Computed values

Ga3NiSc3Si2 (P31m), point defect v_Si (q = 0), 27 atoms per supercell, pure elements as reference
functional: r2SCAN+SOC
remark: doubtful: it includes the strain energy of another functional's geometry
formation energy: 1.2 eV

Co3CuNi2W2 (C2)
functional: r2SCAN
density of states N(E) averaged over approximately E_F ± 0.4 eV: 0.633 states/eV per atom
ΔH_mix relative to W2Co3Ni3 (R32) and W2Co3Cu3 (R32): -10.43 meV per atom

Ga5Rh6Sc (C2/m), point defect Ge_Ga (site 3 of 3), 1-in-15 replacement
functional: TM
density of states N(E) averaged over approximately E_F ± 0.4 eV: 0.428 states/eV per atom

SiTaZr (P4/nmm), point defect v_Ta (q = 0), calculated in a cell of 24 atoms
functional: PBEsol
density of states N(E) averaged over approximately E_F ± 0.4 eV: 0.579 states/eV per atom

Y6RhIn2 (P-62m), neutral In-on-Y antisite (14-fold site), 27-atom cell, from the pure elements
functional: r2SCAN
formation energy: -0.6 eV

HoS2Tl(11-20) slab (R-3m), slab thickness = 4.0 Å
functional: PBEsol
remark: not the ground state
mean distance to the closest neighbouring atom: 2.664 Å
film thickness measured between the outermost atomic centers: 1.997 Å
minimum nearest-neighbour distance: 2.563 Å

As2Sc3 (Pnma), point defect v_As (q = 0) (8-fold site), 40-atom simulation cell, As-rich chemical potentials
functional: PBEsol
formation energy: 4.2 eV

RbSb(001) slab (P212121), slab thickness = 19.1 Å
functional: HSE06
surface energy per unit area: 0.1 J/m²

C2CrO6Tl (R-3), point defect Cr_i (q = 0), 30 atoms per supercell, pure elements as reference
functional: PBEsol
remark: doubtful: the cell isn't fully relaxed
formation energy: 3.6 eV

GaNSr(100) slab (P4/nmm), slab thickness = 5.7 Å
functional: HSE06
remark: doubtful: this k-mesh is coarse for a metal
electron affinity (EA): 3.2 eV

CoNiCu3 (I4mm), (110) surface, 3.5 Å film
functional: PBEsol+DMFT
calculated E_g: 0.0 eV

PtRhScY(110) slab (P4mm), slab thickness = 4.7 Å
functional: HSE06
remark: doubtful
density of states N(E) averaged over approximately E_F ± 0.2 eV: 0.578 states/eV per atom